DFT results

HSE06 + spin-orbit coupling gives electrons in orthorhombic Ga1 La1 O3 in Imma a 600 K Seebeck coefficient when doped to 1e+18 carriers per cubic centimeter of -470 μV/K, a 600 K Seebeck coefficient when doped to 1e+19 carriers per cubic centimeter of -275 μV/K and a 600 K Seebeck coefficient when doped to 1e+20 carriers per cubic centimeter of -108 μV/K.
r2SCAN + spin-orbit coupling gives electrons in tetragonal Al4 C2 S1 Se1 in I4̄ a 600 K Seebeck coefficient when doped to 1e+18 carriers per cubic centimeter of -453 μV/K, a 600 K Seebeck coefficient when doped to 1e+19 carriers per cubic centimeter of -261 μV/K and a 600 K Seebeck coefficient when doped to 1e+20 carriers per cubic centimeter of -114 μV/K.